{"compound": "gaseous GaMe3(py)⁻", "system": "doublet, anion of: trimethyl(pyridine)gallium", "method": "ωB97X-D3(BJ)", "central atom–ligand distance d(Ga–C) [Å]": 2.019, "Ga–N distance [Å]": 1.998, "smallest angle subtended at gallium by two bonded carbon atoms [degrees]": 112, "largest angle subtended at Ga by two C atoms [degrees]": 113, "smallest C–Ga–N bond angle [degrees]": 105, "max. bond angle C-Ga-N [degrees]": 106}
{"compound": "gaseous GaMe2(hmds)⁺", "system": "doublet, cation of: (bis(trimethylsilyl)amido)dimethylgallium", "method": "ωB97X-D3(BJ)", "central atom–ligand distance d(Ga–C) [Å]": 1.942, "Ga–N distance [Å]": 1.958, "θ(C–Ga–C) [degrees]": 138, "smallest C–Ga–N bond angle [degrees]": 110, "max. bond angle C-Ga-N [degrees]": 111}
{"compound": "protolytic elimination of CH4 from Ga(CH3)(OH)2 + H2O to form Ga(OH)3 in the gas phase", "method": "ωB97X-D3(BJ)", "Ga–C interatomic distance for the bond that reacts in the first reactant [Å]": 1.94, "Ga-C Mayer BO (reacting bond, reactant 1)": 1.09, "q_Hirshfeld(Ga) in the first reactant [e]": 0.61, "separation between the H and O atoms of the second reactant's reacting bond [Å]": 0.96, "Mayer's bond order for the reacting hydrogen-oxygen bond in the second-listed reactant": 1.00}